beta-gallium sesquioxide (space group C2/m, monoclinic), Pb replacing Ga, octahedral Ga site, charge +1, no free-carrier scattering, 1e20 defects/cm³, 300 K, relaxation-time approximation by HSE06 (partly with r2SCAN force constants) + T-matrix and Boltzmann transport (remark: the same calculation in r2SCAN missed its lab check on dopants that give free carriers; the defect's scattering is probably a little low) → ν at 50% cumulative κL 2.0 THz, mean free path below which phonons carry 50% of the heat 51 nm
zinc-blende ZnSe (space group F-43m), vacancy on Se's site, charge +2, no free-carrier scattering, 1e20 defects/cm³, 300 K, relaxation-time approximation by HSE06 (partly with r2SCAN force constants) + T-matrix and Boltzmann transport (remark: the same calculation in r2SCAN missed its lab check on dopants that give free carriers; the defect's scattering is probably a little low; a lower structure may have been missed; this charge state may not be the stable one) → ν at 50% cumulative κL 1.1 THz, mean free path below which phonons carry 50% of the heat 100 nm
monoclinic ZrO2 (space group P21/c), interstitial Ni, charge +2, no free-carrier scattering, 1e20 defects/cm³, 300 K, relaxation-time approximation by PBEsol (partly with r2SCAN force constants) + T-matrix and Boltzmann transport (remark: the same calculation in r2SCAN missed its lab check on dopants that give free carriers; the defect's scattering is probably a little low; the host's anharmonic force constants fit less well than usual) → ν at 50% cumulative κL 2.7 THz, mean free path below which phonons carry 50% of the heat 27 nm
ZB gallium monoarsenide, Ta replacing Ga, charge +2, no free-carrier scattering, 1e20 defects/cm³, 300 K, relaxation-time approximation by HSE06 (partly with r2SCAN force constants) + T-matrix and Boltzmann transport (remark: the same calculation in r2SCAN missed its lab check on dopants that give free carriers; the defect's scattering is probably a little low; from a small supercell, whose images affect the defect strongly) → ν at 50% cumulative κL 1.3 THz, mean free path below which phonons carry 50% of the heat 230 nm